First-principles data

formula & symmetry & case & method & remark & result \\
\hline
m-HfO$_2$ & - & $\mathrm{Ti_{Hf}}$–$\mathrm{N_{i}}$ center, N↑ − N↓ equivalent to 0 μB at q = +1 and 1 μB at q = 0, higher-lying local minimum at q = 0 & DD-r2SCAN & one charge is never the lowest (negative U); the host also self-traps holes; such values missed their lab check & vertical emission energy if radiative (hole capture at charge 0) 2.90 eV; vertical photoionization energy (hole release from charge +1) 4.88 eV \\
an extra He atom in amorphous MoN & - & in one cell, at the most stable site, with nearby atoms N 2.21, N 2.28, N 2.30, N 2.36, N 2.41, N 2.46, Mo 2.60, Mo 2.65, Mo 2.74, Mo 2.79, Mo 2.82, Mo 2.85, Mo 3.04 Å away & r2SCAN meta-GGA & a learned potential made the glass & Bader charge of He -0.06 e; rough partial volume of He 2.2 Å³; largest displacement of a host atom (one of N) 0.20 Å \\
4H-SiC & P6$_3$mc & $\mathrm{C_{Si}}$–$\mathrm{Mg_{Si}}$ center, 4H polytype, charge 0, spin 1, on the hexagonal site of Si and the quasi-cubic site of Si, about C1 symmetry, nucleus: Si with 4 C at 1.82 to 1.89 Å, 1.86 Å from the atom with the most spin & r2SCAN on HSE06 geometries & the ground state is unsure & net spin on the atom (in its Voronoi cell) 0.006 electrons \\
Ru(0001), with a full layer of H in fcc hollows & - & surface Ru atom (bonded to 3 H and 9 Ru, and to Si of the adsorbate; 0.2 Å above the adsorbate-free surface's top heavy atom) beside intact adsorbed SiH2, coverage 0.99 per nm² & r2SCAN+rVV10 & a bond of the surface opens & shortest bond length Ru-H 1.72 Å; longest bond length Ru-H 1.85 Å; shortest bond length Ru-Ru 2.69 Å; longest bond length Ru-Ru 2.75 Å; bond length Ru-Si (to the adsorbate) 2.52 Å \\
rutile SnO$_2$ & P4$_2$/mnm & $\mathrm{Tc_{Sn}}$, charge +1, spin 1, about C2h symmetry, nucleus: Sn with 6 O at 2.06 to 2.10 Å, 3.73 Å from the atom with the most spin, mean of 2 alike & HSE06 hybrid DFT & - & net spin on the atom (in its Voronoi cell) 0.002 electrons; net s spin on the atom (in its PAW sphere) 0.001 electrons; net p spin on the atom (in its PAW sphere) 0.001 electrons; net d spin on the atom (in its PAW sphere) 0.001 electrons \\
BiSbTe$_3$ & P2/m & $\mathrm{Cl_{Te}}$, ordered-alloy host, Wyckoff position 1e, coordinated by 2 Sb and 4 Bi (mean bond length 3.23 Å) & HSE06 + a hydrogenic model with r2SCAN's band mass & an unsure finite-size correction; spin-orbit coupling matters here, and is left out; this method missed its lab check & transition level above valence band (+1/0) 0.63 eV; transition level below conduction band (+1/0) 0.00 eV \\
gaseous SeCl(NEt2) & - & name: chloro(diethylamido)selenium & ωB97M-V//ωB97X-D3(BJ) & not checked against measurements & vertical ionization energy 8.58 eV; adiabatic electron affinity (the anion is in loosely held pieces) 1.76 eV; anion vertical detachment energy (the anion is in loosely held pieces) 4.27 eV \\
α-cristobalite SiO$_2$(101) surface with a single-silanol density of 4.9 nm⁻² & - & reaction O-Ni(acac)* + NH3 → O-Ni(NH2)* + Hacac (co-reactant's ligand exchange; following O-H* + Ni(acac)2 → O-Ni(acac)* + Hacac; the grafted Ni is bonded to one O and one OH of the surface), 1.63 nm² supercell & rev-vdW-DF2//r2SCAN+rVV10 & not checked against measurements & adsorption energy before reaction (negative if bound) -1.61 eV; reaction energy (from the separated reactants to the separated products, at the best site found) 1.06 eV \\
the reaction Mo(C6H6)(CO)3* → Mo(cyclo[CCHCHCHCHCH])(CO)3* + H* on Mo(110) precovered with 9.1 NH per nm² & - & 1.75 nm² cell & r2SCAN+rVV10//rev-vdW-DF2 & the same calculation in rev-vdW-DF2 missed its lab check on clean surfaces' barriers; the barrier may be too high, as the path starts above the reactants' lowest state; counts from the reactant's rearranged layer; the top may be too high, as its layer is in a higher form than the reactant's; it binds differently on the clean surface & energy of the transition state less that on the clean surface, both relative to the gas 1.92 eV \\
a-InGaZnO (In:Ga:Zn = 10:1:1) & - & In atom (bonded to 6 O; 3.36 Å from the defect) at an O vacancy holding one H (charge -1; as H on metal; the missing O was bonded to 4 In; nearest metals In at 2.0 Å, In at 2.0 Å, In at 2.5 Å, In at 2.5 Å and Zn at 3.4 Å) & LAK on r2SCAN geometries & such values missed their lab check, which had only other elements; a learned potential made the glass; it may ionize in a larger cell; metals trap two of the electrons, and in HSE06 such forms are almost never as stable as charge +1 & quadrupole coupling C_Q of ¹¹⁵In -179 MHz \\
A-La$_2$O$_3$ & - & $\mathrm{Ge_{La}}$–$\mathrm{Zr_{La}}$ center, ground-state configuration in each charge state & DD-r2SCAN & not checked against measurements & lowest principal value of the elastic dipole (positive if it expands the crystal) (charge +2, Fermi level at the valence band top) -20.7 eV; middle principal value of the elastic dipole (positive if it expands the crystal) (charge +2, Fermi level at the valence band top) -16.9 eV; highest principal value of the elastic dipole (positive if it expands the crystal) (charge +2, Fermi level at the valence band top) 3.7 eV \\
Ge$_{0.875}$Sn$_{0.125}$(001)-(2×1) with H background coverage around the reaction site, fully strained to Ge (−1.9%) & - & reaction Si2H6(g) → SiH3* + SiH3* (dissociative adsorption) at the two atoms of one dimer (bare Ge and bare Ge), 2.56 nm² supercell & r2SCAN+rVV10 & one random arrangement of the alloy & length of the new Si-Ge bond in the product (shorter of two) 2.37 Å; length of the new Si-Ge bond in the product (longer of two) 2.38 Å \\
a shorted capacitor of wurtzite AlN (0001) between Ru(0001) electrodes & - & 8 cation planes thick, hcp Ru strained to fit the film, abrupt single-domain model, with 2/3 N added for each outermost cation at its top interface, at the bottom electrode & r2SCAN+rVV10 & this method missed its lab check; includes any change in the interface's bonding & change in the electron barrier on polarization switching (pointing away from the electrode minus toward it) -0.03 eV; effective screening length -0.001 Å \\
a-InGaZnO (In:Ga:Zn = 3:2:1) & - & O atom (bonded to 1 In and 2 Ga; 2.58 Å from the defect) at interstitial H (charge -1; as H on metal; nearest metals Ga at 1.7 Å, Zn at 1.7 Å, Ga at 2.4 Å, In at 2.9 Å and In at 2.9 Å) & r2SCAN meta-GGA & such values missed their lab check; a learned potential made the glass; usually not the lowest form at this charge & quadrupole coupling C_Q of ¹⁷O 4.76 MHz; field-gradient asymmetry η 0.62 \\
diamond cubic Si & Fd$\bar{3}$m & $\mathrm{Se_{Si}}$–$\mathrm{Sn_{Si}}$ center, charge +1, spin 1/2, about C3v symmetry, nucleus: Si with 4 Si at 2.36 Å, 5.81 Å from the atom with the most spin, mean of 6 alike & r2SCAN on HSE06 geometries & probably depends on the cell's size & net spin on the atom (in its Voronoi cell) 0.008 electrons \\
Ru on the Co site at the CSL interface between Si-terminated CoSi$_2$(111) and Ta-terminated TaN(0001) in the WC structure & - & on the highest-compression Co site, 1 solute per 0.86 nm², 7:12 surface-cell ratio, 10.9° in-plane rotation, TaN under -2.2% and -2.2% strain & r2SCAN meta-GGA & not checked against measurements; an idealized interface, with no sites tried inside the TaN & segregation energy from a substitutional site in bulk CoSi2 (negative if bound) -0.18 eV \\